MnFe2F8 (space group I-42m), (101) surface, 8.7 Å film by PBEsol (remark: not the ground state) => DOS near EF (about ±0.2 eV) 0.658 states/eV per atom, spin polarization near the Fermi level -42.31 %
Ta2Rh5Ni (space group Pbam) by HSE12s => DOS near EF (about ±0.4 eV) 0.471 states/eV per atom